Computed values

We ran DFT-r2SCAN on the lithium zinc tungsten nitride Li$_2$ZnW$_2$N$_4$ (P3m1, no. 156) and found that its magnetization M is 0.00 μ_B/atom. When the mercury bromide Hg$_7$Br$_4$ (P2/m, no. 10) is calculated with r2SCAN+D4, the magnetization M is 0.00 μ_B/atom. When RhSiS (P2$_1$/c, no. 14) is calculated with DFT-r2SCAN, the magnetization M is 0.00 μ_B/atom. We ran DFT-PBE on the potassium copper phosphide KCu$_4$P$_2$ (R$\bar{3}$m, no. 166) and found that its magnetization M is 0.00 μ_B/atom. We ran optB86b-vdW on AuCl (I41/amd) and found that its magnetization M is 0.00 μ_B/atom. When HfSeS (R3m, no. 160) is calculated with r2SCAN+D4, the magnetization M is 0.00 μ_B/atom. When ZrGe2O6 (P-31m) is calculated with r2SCAN+rVV10, the magnetization M is 0.00 μ_B/atom. When HfPtGe (Pnma) is calculated with r2SCAN+D4, the magnetization M is 0.00 μ_B/atom. When BaSrNH (R3m, no. 160) is calculated with DFT-r2SCAN, the magnetization M is 0.00 μ_B/atom. We ran r2SCAN+rVV10 on the potassium sodium bromide KNaBr$_2$ (R$\bar{3}$m, no. 166) and found that its magnetization M is 0.00 μ_B/atom. We ran r2SCAN+rVV10 on the sodium thallium chloride NaTlCl$_2$ (Fd$\bar{3}$m, no. 227) and found that its magnetization M is 0.00 μ_B/atom. When Na$_2$MgSiO$_4$ (Pc, no. 7) is calculated with DFT-r2SCAN, the magnetization M is 0.00 μ_B/atom. When C15 CaPt2 (Fd-3m) is calculated with DFT-r2SCAN, the magnetization M is 0.00 μ_B/atom. We ran DFT-r2SCAN on Cs2PoO3 (P63) and found that its magnetization M is 0.00 μ_B/atom. We ran DFT-r2SCAN on the calcium mercury oxide CaHgO$_2$ (R$\bar{3}$m, no. 166) and found that its magnetization M is 0.00 μ_B/atom. We ran DFT-HSE06 on the lithium copper oxide LiCu$_3$O$_2$ (Pccm, no. 49) and found that its magnetization M is 0.00 μ_B/atom.